Computed values

[TASK] O dangling bond backed by a single Si near the interface of amorphous SiO2 deposited on monolayer MoS2, 0.7 Å into the a-SiO2 from interface 2 (remark: one site in one model; includes a wider rearrangement of the stack; the defect moves or rebonds away from this site; the same calculation in HSE06 missed its lab check): transition level above valence band of monolayer MoS2 (+1/-1) = 0.30 eV
[HSE06+D3(BJ)] S on O's site near the interface of amorphous HfO2 on monolayer MoS2, 1.2 Å into the amorphous HfO2 from interface 1, at a site bonded to 3 Hf (remark: one site in one model; includes a wider rearrangement of the stack; not converged with the cell's size; this method missed its lab check): transition level above valence band of monolayer MoS2 (+5/+4) = 0.34 eV, transition level below conduction band of monolayer MoS2 (+5/+4) = 1.78 eV, transition level above valence band of amorphous HfO2 (+5/+4) = 1.16 eV, transition level below conduction band of amorphous HfO2 (+5/+4) = 4.39 eV, transition level above valence band of monolayer MoS2 (+4/0) = 1.16 eV, transition level below conduction band of monolayer MoS2 (+4/0) = 0.96 eV